First-principles data

Task: estimate the DD-PBE0 on HSE06 geometries result for the (Cl_C + Ti_Si) complex in 4H-SiC (4H polytype, charge +1, spin 1, on the quasi-cubic site of C and the quasi-cubic site of Si, about Cs symmetry, nucleus: Cl with 3 Si at 2.24 to 2.57 Å and 1 Ti at 2.41 Å, part of the defect, 2.41 Å from the atom with the most spin) (remark: the ground state is unsure).
Answer: ³⁵Cl quadrupole coupling constant 15.4 MHz and Voronoi atomic spin population ρ 0.054 electrons

Task: estimate the PBEsol on HSE06 geometries result for the (Cl_O + Li_Ga) complex in β-Ga2O3 (charge +1, spin 1, on the Ga site with 4 O at a mean 1.84 Å and the O site with 3 Ga at a mean 1.91 Å, about Cs symmetry, nucleus: Cl with 1 Li at 2.24 Å and 2 Ga at 2.35 Å, part of the defect, 3.01 Å from the atom with the most spin).
Answer: ³⁵Cl quadrupole coupling constant 15.9 MHz and Voronoi atomic spin population ρ 0.033 electrons

Q: What does PBEsol on HSE06 geometries give for the (Se_Si + Cl_i) complex in c-Si (charge 0, spin 1/2, about Cs symmetry, nucleus: Cl with 1 Si at 2.06 Å, part of the defect, 3.03 Å from the atom with the most spin) (remark: probably depends on the cell's size; sensitive to the k-mesh)?
A: The ³⁵Cl quadrupole coupling constant is -27.4 MHz and the Voronoi atomic spin population ρ is 0.017 electrons.

Task: estimate the r2SCAN on HSE06 geometries result for Cl on O's site next to F on O's site in α-Al2O3 (R-3c) (charge +1, spin 1/2, about C1 symmetry, nucleus: Cl with 4 Al at 2.17 to 2.30 Å, part of the defect, 3.86 Å from the atom with the most spin) (remark: this charge is never the stable one).
Answer: ³⁵Cl quadrupole coupling constant 15.2 MHz and Voronoi atomic spin population ρ 0.024 electrons

Q: What does hybrid DFT (HSE06) give for Cl on O's site next to Sc on Zr's site in monoclinic ZrO2 (P21/c) (charge +1, spin 1/2, on the O site with 3 Zr at a mean 2.09 Å, about C1 symmetry, nucleus: Cl with 3 O at 2.40 to 2.73 Å, 1 Sc at 2.41 Å and 3 Zr at 2.54 to 3.09 Å, part of the defect, 2.4 Å from the atom with the most spin) (remark: this charge is never the stable one; the sign means little, as η is near 1)?
A: The ³⁵Cl quadrupole coupling constant is -15.5 MHz and the EFG asymmetry (Vxx − Vyy)/Vzz is 0.95.